Simulation summary

According to r²SCAN, SiO$_2$-capped fcc Ir(100) with a thin, melt-quenched cap (38 atoms/nm² layer, averaged over 2 samples, 118 Å² surface cell) (remark: a learned potential made the layer) has a mean Ir-O bond length between added atoms and the substrate of 2.08 Å and a mean Ir-Si bond length between added atoms and the substrate of 2.51 Å. At the PBE0-D3(BJ)//ωB97X-D3(BJ) level, gaseous BH(OMe) (name: hydrido(methoxo)boron) (remark: not checked against measurements) shows a vertical ionization energy of 8.09 eV, an adiabatic ionization energy of 6.48 eV, an adiabatic electron affinity of -0.01 eV and an anion vertical detachment energy of 0.25 eV. At the r²SCAN level, a Zn atom (bonded to 4 O; 3.92 Å from the defect) at an O vacancy (charge 0; the missing O was bonded to 2 In and 1 Zn; nearest metals In at 1.8 Å, In at 1.8 Å, Zn at 2.9 Å, Zn at 3.4 Å and Ga at 3.6 Å) in InGaZnO$_4$ (amorphous) (remark: not checked against measurements; a learned potential made the glass; with the core hole its sign may differ) shows an initial-state Zn 1s binding-energy shift (relative to its element's mean in the defect-free film) of -0.09 eV and an initial-state Zn 1s binding-energy shift (relative to the same atom without the defect) of -0.11 eV. At the PBEsol ΔSCF on r²SCAN+rVV10 geometries level, an O atom (bonded to Mo, and to Si and Co of the surface; one of 2 alike) of intact adsorbed MoO2Cl2 on clean Si-Co-Si trilayer-terminated CoSi$_2$(111) (θ = 0.91 nm⁻²) (remark: not checked against measurements; partly dissociated, with a bond stretched by over 18%) shows a core-level O 1s binding-energy shift (relative to O bonded to Mo in gaseous MoO2Cl2, after adding the adsorbate-free surface's work function) of -2.68 eV. At the harmonic transition-state theory on optB88-vdW//rev-vdW-DF2 level, N$_2$(ads) → 2 N(ads) on Ru(0001) covered with 5.9 NH nm⁻² (slab area 1.02 × 10⁻¹⁴ cm² per cell) (remark: the same calculation in rev-vdW-DF2 missed its lab check on clean surfaces' barriers; the barrier may be too high, as the path starts above the reactants' lowest state) shows a log10 of the forward rate constant in s⁻¹ (200 °C) of -9.2, a log10 of the forward rate constant in s⁻¹ (300 °C) of -5.5, a log10 of the forward rate constant in s⁻¹ (400 °C) of -2.9, a log10 of the backward rate constant in s⁻¹ (300 °C, per site at unit coverages) of -9.2 and a log10 of the reaction probability per collision from the gas (300 °C, if the layer doesn't block it) of -14.2. According to DD-PBE0 on HSE06 geometries, the silicon vacancy neighboring the hydrogen interstitial in 4H-carborundum [P6$_3$mc, no. 186] (4H, q = -1, S = 1, Si(h) site, approx. C_3v) (remark: such values missed their lab check; not corrected for spin contamination) has a zero-field splitting D (spin-spin part only) of 1868 MHz and a size of the zero-field splitting E (spin-spin part only) of 0.00 MHz. At the optB88-vdW//r²SCAN+rVV10 level, the reaction OH* + aniline → NHPh* + H2O on Si(100)-(2×1):OH,H (one pair per dimer, OH confined to one side of the dimer row) (1.18 nm² of surface per supercell) (remark: not checked against measurements) shows a reaction energy (from the separated reactants to the adsorbed products) of -0.41 eV, a reaction energy (from the separated reactants to the separated products) of 0.21 eV and a desorption energy of the gaseous product of 0.63 eV. According to HSE06+rVV10 on r²SCAN+rVV10 geometries, one Re atom on free-standing graphene with a divacancy whose 4 rim atoms each carry one H (remark: the same calculation in r2SCAN+rVV10 missed its lab check; the highest hop lies on one face, not in the crossing) has an energy relative to an adatom on the pristine sheet (at the transition state for passing through) of -0.30 eV. According to HSE, tetragonal (P42/nmc) ZrO2 with Co on 9.38% of the cation sites and compensating vacancies on 4.69% of the O sites (stress-free, one quasi-random Zr29Co3O61 cell) (remark: not checked against measurements; the tetragonal cell is distorted, and is tetragonal only on average) has a mean optical permittivity of 4.63. According to HSE06 on r²SCAN geometries, a Zn atom (bonded to 3 O; 2.74 Å from the defect) at an O vacancy (charge 0; the missing O was bonded to 4 Zn; nearest metals Zn at 1.6 Å, Zn at 1.7 Å, Zn at 1.8 Å, Zn at 1.9 Å and Zn at 2.7 Å) in a-In–Ga–Zn–O with cation ratio In:Ga:Zn = 1:3:6 (remark: such values missed their lab check; a learned potential made the glass) has a quadrupole coupling C_Q of ⁶⁷Zn of 46.3 MHz. According to r²SCAN, ZnO (P63mc) with Sb on 6.25% of the Zn sites (2.6×10²¹ cm⁻³) (periodic array of neutral dopants, at the undoped r2SCAN lattice, site symmetry 1) (remark: not checked against measurements; another form is close in energy, and other methods may prefer it) has a mean nearest-neighbor distance of Sb of 2.176 Å, a shortest nearest-neighbor distance of Sb of 1.984 Å, a longest nearest-neighbor distance of Sb of 2.704 Å, a displacement of Sb from the lattice site of 0.42 Å, a mean nearest-neighbor distance of the replaced atom in the undoped host of 1.973 Å and a mean linear lattice strain if the cell were freed of 0.855 %. According to rev-vdW-DF2, the reaction NH* → H* + N* on N/Ti-terminated TiN(100) (remark: not checked against measurements) has a reaction energy (each species adsorbed separately) of 1.46 eV. At the ωB97M-V//ωB97X-D3(BJ) level, the gas-phase dissociative ionization e⁻ + AsH2Me → AsH2 + CH3⁺ + 2 e⁻ (remark: not checked against measurements) shows a thermochemical threshold energy at 0 K of 12.38 eV. At the RPBE//r²SCAN+rVV10 level, the reaction Al(dmae)* + Hdmae(g) → Al(dmae)2* + H* (on O) (dmae = 2-dimethylaminoethoxide) at a top Al atom (originally bonded to 3 O) on bare α-Al2O3(0001) (1.37 nm² cell) (remark: not checked against measurements; crowded by its periodic images) shows a reaction energy of the ligand's uptake of -1.53 eV. At the HSE level, As on Ga's site in zinc-blende GaP [F-43m] (remark: a charge may not be stable) shows a lowest stable charge of -1 e. At the HSE level, wurtzite AlN with Dy on 4.17% of the cation sites (stress-free, one quasi-random Al46Dy2N48 cell) (remark: this method missed its lab check; 4f levels left out) shows a calculated band gap (counting any defect levels) of 5.36 eV. According to HISS, the nitrogen interstitial in beta-gallium sesquioxide [C2/m, no. 12] (total magnetic moment 1 μB for q = 0 and 0 μB for q = -1, metastable configuration at q = -1) (remark: the host also self-traps holes; such values missed their lab check) has a vertical emission energy if radiative (hole capture at charge -1) of 3.01 eV. At the r²SCAN+rVV10 level, pseudomorphic nickel on gold (111) (2 ML film) shows a work function of 4.12 eV, a shortest distance from the first layer to substrate Au of 2.64 Å, a Bader charge per atom of the first layer of 0.25 e, a magnitude of the top layer's Hirshfeld spin moment per atom of 0.89 μB and a top layer's d-band centre relative to the Fermi level of -1.41 eV. At the ωB97M-V without VV10//ωB97X-D3(BJ) level, gaseous [ZnF2]2 (name: zinc difluoride dimer) (remark: not checked against measurements) shows a mean static electronic polarizability of 5.99 Å³. According to ωB97M-V/SMD//B3LYP-D4, the H$_2$O$_2$-induced oxidation in water of the Ga–P linkage in a Ga(OH)$_2$(H$_2$O)–PH$_2$ cluster representing GaP (+3 explicit H₂O, c(etchant) = 1 mol/L, stepwise oxidation, alternative to the most favorable path found) (remark: this method missed its lab check; probably too high, as this functional overestimates saddles with a long O-O bond; the metal has fewer neighbors than in many solids, so may react far more easily than its film; the metal may hold too few waters; ωB97M-V's barriers on metals are below measured ones) has a Gibbs energy barrier at 25 °C (largest rise from the reactants or any minimum reached first) of 122.1 kJ/mol. At the PBEsol + Boltzmann transport with a constant mean free path level, ScNi [Pm-3m] (r2SCAN structure) (remark: the same calculation in r2SCAN missed its lab check) shows an apparent carrier density from the size of the mean Hall coefficient at 295 K of 12.5 ×10²² cm⁻³ and a Hall mobility at 295 K per nm of mean free path of 0.692 cm²/(V s). At the GGA-PBEsol level, aluminium (Al) [Fm$\bar{3}$m, no. 225] (uniaxial strain ⊥ (100), zero transverse strain) shows a true tensile stress (at 1.2% tensile strain) of 1.37 GPa, a true tensile stress (at 3% tensile strain) of 3.21 GPa, a true tensile stress (at 6% tensile strain) of 5.74 GPa, a true tensile stress (at 9% tensile strain) of 7.68 GPa, a true tensile stress (at 12% tensile strain) of 9.20 GPa and a true tensile stress (at 15% tensile strain) of 10.4 GPa. According to PBE0-D3(BJ)//ωB97X-D3(BJ), the gas-phase dissociative ionization e⁻ + SiMe2Cl → SiMeCl + CH3⁺ + 2 e⁻ (remark: not checked against measurements) has a thermochemical threshold energy at 0 K of 12.53 eV. According to PBEsol ΔSCF on r²SCAN+rVV10 geometries, an O atom (in CO; bonded to C; one of 2 alike) of reacted CoCp(CO)2 (split into C5H5Co (on Ir) and 2 × CO (on Ir)) on clean Ir(111) surface (θ = 0.98 nm⁻²) (remark: its lab check passed, but had no case like this; other products may be lower) has a core-level O 1s binding energy (from the Fermi level, calibrated to one measured line) of 532.25 eV. According to r²SCAN+rVV10, orthorhombic Pbca (antipolar) ZrO$_2$ doped with Al at a 6.25% cation-site fraction and O-deficient through 1.56% compensating and 3.12% uncompensated O-site vacancies (σ = 0, single SQS configuration, Zr$_{30}$Al$_2$O$_{61}$) (remark: not checked against measurements) has an energy relative to the polar Pca21 phase of 20.4 meV per formula unit. According to transition-state theory on r²SCAN+rVV10, the reaction Ru(tmm)(CO)3 → C7H5O3Ru* + H* (by C-H scission; Ru(tmm)(CO)3 = tricarbonyl(trimethylenemethane)ruthenium) at a full inhibitor layer of acetic acid (bound by AcOH + OH* → C2H3O2* + H2O; 5.7 per nm²) on wurtzite-type CoO(0001) surface with a bridging OH coverage of 5.7 nm⁻² (model of the native oxide of Co) (supercell area 1.40 nm², p$_{gas}$ = 10 Pa) (remark: not checked against measurements; from a constrained structure, not a true saddle; with estimated vibrations) has a log10 of the prefactor of the reaction from the adsorbed state in s⁻¹ (250 °C) of 12.9 and a log10 of the rate constant of the reaction from the adsorbed state in s⁻¹ (250 °C) of -15.1. According to HISS, the cobalt interstitial in monoclinic hafnium(IV) oxide (total magnetic moment 2 μB for q = +1 and 1 μB for q = 0, metastable configuration at q = +1) (remark: this method missed its lab check) has a transition level above valence band (+1/0) of 5.29 eV and a transition level below conduction band (+1/0) of 1.28 eV. According to HSE, substitutional magnesium on the germanium site in zinc-blende Ge$_{0.5}$Si$_{0.5}$ [F$\bar{4}$3m, no. 216] has a highest stable charge of 0.00 e and a lowest stable charge of -2 e. At the RPBE ΔSCF on r²SCAN+rVV10 geometries level, a surface Mo atom (bonded to 10 Mo, and to Cl of the adsorbate; level with the adsorbate-free surface's top heavy atom; one of 8 alike) beside reacted WCl5 (split into ClW (on Mo) and 4 × Cl (on Mo)) on bare Mo(110) (coverage 0.89 per nm²) (remark: its lab check passed, but had no case like this; other products may be lower) shows a core-level Mo 3d5/2 binding energy (from the Fermi level, calibrated to one measured line) of 227.62 eV and a core-level Mo 3d5/2 binding-energy shift (relative to the substrate's own line) of -0.27 eV. According to transition-state theory on rev-vdW-DF2//r²SCAN+rVV10, MoOF4 adsorbed on Cu$_2$O(100) with 5.6 bridging OH/nm² (model of native copper oxide) (supercell area 1.43 nm², p$_{gas}$ = 10 Pa) (remark: not checked against measurements; an electron probably moves on adsorption) has a log10 of the equilibrium fractional coverage by the intact molecule, ignoring reactions (250 °C) of -1.3. At the optB86b-vdW level, a parallel bilayer of MoS2 in AbA BcB stacking (at +1% biaxial strain, sites lettered from the bottom, anions in capitals) (remark: not checked against measurements) shows an electrostatic potential step (vacuum above minus below) of -62.7 mV, an interlayer shear mode of rigid layers of 22.4 cm-1, an interlayer breathing mode of rigid layers of 36.8 cm-1, a splitting of the top two valence bands at K of 68 meV and a mean electrostatic potential at the upper layer's atoms minus the lower's of -61.2 mV. At the GGA-PBEsol level, vacancy-compensated Y-doped Pca2₁ HfO$_2$, Y on 6.25% of cation sites and vacancies on 1.56% of O sites ((001)-oriented film at -2% biaxial strain, single Hf$_{30}$Y$_2$O$_{63}$ special quasirandom structure) (remark: not checked against measurements) shows a mean static permittivity (at fixed strain) of 20.9, a static permittivity normal to the film (at fixed strain) of 22.4, a mean optical permittivity of 5.08, a static permittivity along the long axis a (at fixed strain) of 18.5, a static permittivity along b (at fixed strain) of 22.0 and a static permittivity along the polar axis c (at fixed strain) of 22.4.